Calculated properties

We ran r²SCAN+U on Nb2VO5 [P2_1] and found that its net magnetic moment is 0.00 μB/atom. We ran r²SCAN on W2Mn [P4/nmm] and found that its net magnetic moment is 0.00 μB/atom. We ran r²SCAN+rVV10 on Mn5AgAs2 [P2/c] and found that its net magnetic moment is 0.00 μB/atom. When ZnAl2SnO6 [C2/m] is calculated with r²SCAN+rVV10, the net magnetic moment is 0.00 μB/atom. When calcium monotelluride (CaTe) [P6_3/mmc] is calculated with r²SCAN, the net magnetic moment is 0.00 μB/atom. When Fe2F5 [P-1] is calculated with r²SCAN+U, the net magnetic moment is 0.00 μB/atom. We ran r²SCAN on magnesium metasilicate (MgSiO3) [Fmmm] and found that its net magnetic moment is 0.00 μB/atom. We ran r²SCAN on Co3Si [Fm-3m] and found that its net magnetic moment is 1.07 μB/atom. We ran r²SCAN on FeSi3 [Cmcm] and found that its net magnetic moment is 0.00 μB/atom. When Zr3C2Sb [P6_3/mmc] is calculated with r²SCAN, the net magnetic moment is 0.00 μB/atom. When MnCoGe [P4/nmm] is calculated with r²SCAN, the net magnetic moment is 0.00 μB/atom. Experimentally, MnCoGe (TiNiSi type, Pnma) has a saturation moment per atom of 1.38 μB. We ran r²SCAN on hafnium(IV) oxide (HfO2) [C2/m] and found that its net magnetic moment is 0.00 μB/atom. When Ga2TaO5 [I4/m] is calculated with r²SCAN, the net magnetic moment is 0.00 μB/atom. When KAlSiAs2 [P6_3mc] is calculated with r²SCAN+rVV10, the net magnetic moment is 0.00 μB/atom. When Ta7BiP [Cm] is calculated with r²SCAN+rVV10, the net magnetic moment is 0.00 μB/atom. We ran r²SCAN+rVV10 on Ta2Ni4Ir3Se [I4/mmm] and found that its net magnetic moment is 0.00 μB/atom. We ran r²SCAN on RbHgO [I4/mmm] and found that its net magnetic moment is 0.00 μB/atom. When Hf2ZrTaGaSi [C2] is calculated with r²SCAN, the net magnetic moment is 0.00 μB/atom. We ran r²SCAN+U on Mn2InUO6 [R3] and found that its net magnetic moment is 0.10 μB/atom. When Y2TiN2 [P2_1/m] is calculated with r²SCAN, the net magnetic moment is 0.00 μB/atom. When CuZnCoFeS4 [P2_1] is calculated with r²SCAN+rVV10, the net magnetic moment is 0.00 μB/atom. When MgB2C2 [Pnnm] is calculated with r²SCANh, the net magnetic moment is 0.00 μB/atom. We ran r²SCAN on Ba3CS [P-1] (remark: the magnetic order is undecided) and found that its net magnetic moment is 0.00 μB/atom. When YRuO4(O2)Cl [P2/m] is calculated with r²SCAN+rVV10 (remark: the magnetic order is undecided), the net magnetic moment is 0.11 μB/atom.